Simulation summary

We ran PET-OMat-S (machine-learned potential) on rhombohedral Pb$_{5}$SSe$_{2}$Te$_{2}$ (R3m, #160) (+2.4% (0001) biaxial strain, out-of-plane dimension fixed) and found that its E$_{strain}$ is 10.79 meV/atom and its avg. in-plane stress (+ = tension) is 2.147 GPa.

We ran PBEsol on monoclinic CaScGa$_{8}$ (C2/m, #12) (+2.25% [001]/[010] shear strain) and found that its E$_{strain}$ is 0.652 meV/atom and its shearing stress (τ) is 0.484 GPa.

We ran PET-OMAD-S (machine-learned potential) on monoclinic BST 50/50 (BaSrTi$_{2}$O$_{6}$) (Pm, #6) (under biaxial strain of -0.8% in the (100) plane) and found that its E$_{strain}$ is 1.047 meV/atom and its avg. in-plane stress (+ = tension) is -1.653 GPa.

When wurtzite aluminium nitride (under biaxial strain of +0.5% in the (10$\bar{1}$0) plane) is calculated with MEAM (force field), the E$_{strain}$ is 0.486 meV/atom and the avg. in-plane stress (+ = tension) is 1.497 GPa.

When a sheet of HfSeO (strained +1% along both in-plane axes) is calculated with PBEsol (remark: doubtful), the E$_{strain}$ is 3.084 meV/atom.

We ran PBEsol on a sheet of zirconium(IV) molybdate (ZrMo$_{2}$O$_{8}$) (+0.8% in-plane uniaxial strain perpendicular to the shortest lattice vector) and found that its E$_{strain}$ is 0.150 meV/atom and its uniaxial stress (tension positive) is 0.440 N/m.

When trigonal MnZn$_{4}$S$_{5}$ (P3m1, #156) (+3% [0001]/[1$\bar{1}$00] shear strain) is calculated with MACE-MPA-0 (machine-learned potential), the E$_{strain}$ is 1.151 meV/atom and the shearing stress (τ) is 0.605 GPa.

When GeSiN2O (Cc) (+1% biaxial strain in the (100) plane) is calculated with PBE, the E$_{strain}$ is 1.732 meV/atom and the avg. in-plane stress (+ = tension) is 2.350 GPa.

We ran GFN1-xTB (tight binding) on hcp elemental ruthenium (+2.25% [0001]/[1$\bar{1}$00] shear strain) and found that its E$_{strain}$ is 3.007 meV/atom and its shearing stress (τ) is 3.020 GPa.

When rhombohedral dialuminum trisulfide (Al$_{2}$S$_{3}$) (R$\bar{3}$c, #167) (under biaxial strain of +1.5% in the (0001) plane) is calculated with PBE, the E$_{strain}$ is 4.924 meV/atom and the avg. in-plane stress (+ = tension) is 2.990 GPa.

We ran SevenNet-0 (machine-learned potential) on rhombohedral Cd$_{5}$SSe$_{2}$Te$_{2}$ (R3m, #160) (-1% strain applied along the [0001] axis) and found that its E$_{strain}$ is 0.428 meV/atom and its applied uniaxial stress (σ > 0 for tension) is -0.429 GPa.

We ran MACE-MPA-0 (machine-learned potential) on orthorhombic Ba$_{3}$Ti$_{2}$SnO$_{9}$ (Cmmm, #65) (under biaxial strain of +2% in the (001) plane) and found that its E$_{strain}$ is 9.069 meV/atom and its avg. in-plane stress (+ = tension) is 5.128 GPa.